DFT results

DFT (PBEsol) run on MgMn3STe3 in Amm2, #38 (remark: not the ground state) finished: formation energy = -0.19 eV/atom
AM05+SOC run on SnGe2Pb2 in Imm2 (remark: doubtful: it includes the strain energy of another functional's geometry) finished: formation energy = 0.21 eV/atom
r2SCAN meta-GGA run on W3Nb in Pm-3n, #223 finished: formation energy = 0.18 eV/atom
DFT-LDA run on Pb4CdS5 in I4, #79 finished: formation energy = -0.69 eV/atom
r2SCAN meta-GGA run on ordered ScMg0.25Zn0.75Sn in Imm2, #44 finished: formation energy = -0.46 eV/atom
HSE06 hybrid DFT run on ordered In0.5Al0.25Ga0.25Se in I-42m, #121 finished: formation energy = -0.67 eV/atom
rev-vdW-DF2 run on Pb3ZnSeTe3 in Amm2, #38 finished: formation energy = -0.39 eV/atom
DFT-LDA run on InGaB2P3Sb in Cm, #8 finished: formation energy = 0.00 eV/atom